α-cristobalite SiO2(101) slab with 4.9 single Si–OH groups per square nanometer of surface, reaction O-AlMe2* + H2O2 → O-AlMe(OOH)* + CH4 (co-reactant's ligand exchange; following O-H* + AlMe3 → O-AlMe2* + CH4; the grafted Al is bonded to one O and one OH of the surface), slab area 1.63 nm² per cell
functional: RPBE//r2SCAN+rVV10
remark: not checked against measurements; includes a rearrangement after desorption
desorption energy of the gaseous byproduct: -0.47 eV

bare monoclinic HfO2(001), surface O atom (bonded to 2 Hf, and to Al of the adsorbate; 0.1 Å above the adsorbate-free surface's top heavy atom) beside reacted AlCl3 (split into AlCl2 (on Hf and O) and Cl (on Hf)), coverage 0.95 per nm²
functional: PBEsol ΔSCF on r2SCAN+rVV10 geometries
remark: its lab check passed, but had no case like this; the surface is metastable, as it has a lower form; other products may be lower
O 1s core ionization energy (relative to the vacuum level of the surface with no adsorbate, calibrated using one experimental peak): 536.32 eV
ΔBE(O 1s) vs. the substrate peak: 0.14 eV